DFT results

With rev-vdW-DF2, we obtain for SiH3Cl* → SiH2Cl* + H* over Si-terminated tetragonal WSi2(112) in the presence of 4.0 N(CH3)2 per nm² (lateral cell area: 1.24 nm²) (remark: not checked against measurements) a reaction energy at infinite separation of the adsorbed species of -0.64 eV.